Simulation summary

| Formula | Space group | Theory | Formation energy [eV/atom] |
|---|---|---|---|
| In2SnBi2 | #12 | r2SCAN+rVV10 | 0.09 |
| FeGaAl | I4mm | r2SCAN meta-GGA | -0.12 |